Calculated properties

ThSe2Br2 (space group C2/m) by r2SCAN+rVV10 => elastic modulus c11 35.4 GPa, elastic modulus c12 21.3 GPa, elastic modulus c13 5.8 GPa, elastic modulus c22 50.0 GPa, elastic modulus c23 11.2 GPa, elastic modulus c33 23.4 GPa
CaTaRh (space group P4/nmm) by DFT-r2SCAN => elastic modulus c11 165 GPa, elastic modulus c12 73.6 GPa, elastic modulus c13 50.7 GPa, elastic modulus c33 78.2 GPa, elastic modulus c44 30.3 GPa, elastic modulus c66 45.0 GPa
ZrNbMn4 (space group C2/m) by DFT-r2SCAN => elastic modulus c44 88.7 GPa, elastic modulus c55 83.6 GPa, elastic modulus c66 93.6 GPa, elastic modulus c15 -2.1 GPa, elastic modulus c25 1.9 GPa, elastic modulus c35 5.8 GPa
Zr2AsSe6 (space group C2/m) by r2SCAN+rVV10 => elastic modulus c44 17.9 GPa, elastic modulus c55 23.7 GPa, elastic modulus c66 18.2 GPa, elastic modulus c15 15.3 GPa, elastic modulus c25 4.4 GPa, elastic modulus c35 22.4 GPa